First-principles data

## Ag3Cu3Sn2 in Pmm2, orthorhombic, -2% biaxial strain in the (001) plane
PET-OMAD-S (machine-learned potential) results
energy difference ΔE with respect to the unstrained lattice: 5.575 meV atom⁻¹
half-trace of the in-plane stress tensor (compression negative): -3.060 GPa

## SnSi7 in P-43m, +1% biaxial strain in the (001) plane, other dimensions held
DFT (PBE) results
energy difference ΔE with respect to the unstrained lattice: 2.413 meV atom⁻¹
half-trace of the in-plane stress tensor (compression negative): 1.767 GPa

## NaCl-type neodymium monosulfide, +1.2% uniaxial strain along [001]
CHGNet 0.3.0 (machine-learned potential) results
energy difference ΔE with respect to the unstrained lattice: 1.414 meV atom⁻¹
uniaxial tensile stress (negative in compression): 1.453 GPa

## Zn3Bi2S2Cl8 in C2/m, monoclinic, -0.5% biaxial strain in the (001) plane
PBE+D3(BJ) results
energy difference ΔE with respect to the unstrained lattice: 0.469 meV atom⁻¹
half-trace of the in-plane stress tensor (compression negative): -0.353 GPa